First-principles data

OFR2 run on mitrofanovite Pt3Te4 (space group R-3m, No. 166) finished: density of states within about 0.2 eV of the Fermi level = 0.328 states/eV per atom